DFT results

La₆CoTe₂ (P31m), Sr_La defect (13-fold site), 1 of 18 replaced; HISS; near-Fermi-level density of states (DOS, window half-width ≈ 0.4 eV): 0.804 states/eV per atom
Ba₂Pt₅Si (I4mm), Pb_Si defect, 1 of 4 replaced; hybrid DFT (HSE06); near-Fermi-level density of states (DOS, window half-width ≈ 0.4 eV): 0.281 states/eV per atom
Rh₂MoWO₁₀ (Pmm2); DFT (PBEsol); near-Fermi-level density of states (DOS, window half-width ≈ 0.4 eV): 0.350 states/eV per atom; electron spin polarization in an energy window around E_F: 7.79 %; maximum local spin moment: 0.146 μ_B
Sn₆Ge₃Si (Cm), Vac_Sn (q = 0) defect (site 3 of 6), 30-atom simulation cell; HSEsol; near-Fermi-level density of states (DOS, window half-width ≈ 0.4 eV): 0.217 states/eV per atom
SrIrCoO6 (P312), neutral H interstitial, 27-atom cell; DFT (r2SCAN) (remark: doubtful); near-Fermi-level density of states (DOS, window half-width ≈ 0.4 eV): 0.404 states/eV per atom; electron spin polarization in an energy window around E_F: 15.20 %; net spin magnetisation per cell: 0.983 μ_B; maximum local spin moment: 1.065 μ_B
Ta₂WN₃ (P6̄m2), Vac_N (q = 0) defect (next to 6 Ta), 24-atom simulation cell; DFT (r2SCAN); near-Fermi-level density of states (DOS, window half-width ≈ 0.4 eV): 0.339 states/eV per atom
SrCuMnTe₃ (P2₁/m); DFT-LDA; near-Fermi-level density of states (DOS, window half-width ≈ 0.4 eV): 0.483 states/eV per atom; electron spin polarization in an energy window around E_F: 66.24 %; maximum local spin moment: 3.960 μ_B
Ti₃InS₆ (P3̄m1), P_S defect (site 1 of 3), 1 of 18 replaced; MS-PBEl; near-Fermi-level density of states (DOS, window half-width ≈ 0.4 eV): 0.302 states/eV per atom
Mo₅Cr₄ (I4/mmm), W_Mo defect (14-fold site), doped with 20% tungsten; r²SCAN+rVV10; near-Fermi-level density of states (DOS, window half-width ≈ 0.4 eV): 0.658 states/eV per atom
Zr₄FeRu₃Co₁₆ (P4̄3m); SOGGA11; near-Fermi-level density of states (DOS, window half-width ≈ 0.4 eV): 1.431 states/eV per atom; electron spin polarization in an energy window around E_F: -46.34 %; maximum local spin moment: 2.790 μ_B
Co₂AgS₄ (I4₁/amd); BEEF-vdW; near-Fermi-level density of states (DOS, window half-width ≈ 0.4 eV): 0.595 states/eV per atom
LaPdCd (P31m), Au_Pd defect (next to 3 Cd and 6 La), 1 of 9 replaced; HSEsol; near-Fermi-level density of states (DOS, window half-width ≈ 0.4 eV): 0.598 states/eV per atom
Hf₂Mn₃Ga (P6₃/mmc), Al_Ga defect, 1 of 6 replaced; optB88-vdW; near-Fermi-level density of states (DOS, window half-width ≈ 0.4 eV): 1.016 states/eV per atom
KCuFCl2 (I4/mcm); DFT-LDA; near-Fermi-level density of states (DOS, window half-width ≈ 0.4 eV): 0.237 states/eV per atom
ZrS (P4/nmm), Bi_Zr defect, 1 of 16 replaced; hybrid DFT (HSE06); near-Fermi-level density of states (DOS, window half-width ≈ 0.4 eV): 0.464 states/eV per atom
Pd₂SeS₃ (P2₁), As_Se defect, 1 of 4 replaced; HSE12s; near-Fermi-level density of states (DOS, window half-width ≈ 0.4 eV): 0.116 states/eV per atom